Calculated properties

crystal; space group; method; magnetic moment [μB/atom]
lithium strontium copper nitride (Li₉Sr₂Cu₂N₅); Cmmm; r2SCAN; 0.00